{"formula": "monoclinic CoGe", "sg": "C2/m", "xc": "GGA-PBE", "remark": "doubtful: it includes the strain energy of another functional's geometry", "formation energy [eV/atom]": -0.12}
{"formula": "ordered Sb2S1.5Se1.5", "sg": "P21/m", "case": "Cd_Sb (6-fold site), 6.25% Cd-doped", "xc": "r²SCAN+D3(BJ)", "lattice constant a [Å]": 11.05, "lattice constant b [Å]": 3.910, "lattice constant c [Å]": 11.94, "mean distance from the doped site to its 6 nearest neighbours [Å]": 2.835, "change in volume per atom [%]": -1.082}
{"formula": "Pt2GeSi", "sg": "Pmn21", "xc": "PET-OMAD-S (machine-learned potential)", "volume [Å³/atom]": 15.5}
{"formula": "titanium niobium nitride Ti2NbN3", "sg": "P-1", "case": "Va_Nb^0, 24-atom simulation cell, with respect to the elemental phases", "xc": "DFT-LDA", "formation energy [eV]": 2.22}
{"formula": "C15 Fe2Hf", "case": "Co_Fe, 1 out of 16", "xc": "GGA-PBE", "lattice constant a [Å]": 6.990, "mean distance from the doped site to its 6 nearest neighbours [Å]": 2.474, "change in volume per atom [%]": -0.098}
{"formula": "lithium platinum hydride Li2PtH4", "sg": "I4/mmm", "xc": "GGA-PBE", "remark": "doubtful", "hole mass (harmonic mean over directions) [m_e]": 1.264}
{"formula": "aluminum sulfide Al2S3", "sg": "R-3c", "case": "(10-11) face, 7.5 Å slab", "xc": "GGA-PBEsol", "electron affinity [eV]": 4.24}
{"formula": "B4N3P", "sg": "Cm", "xc": "LAK", "hole mass (harmonic mean over directions) [m_e]": 0.312}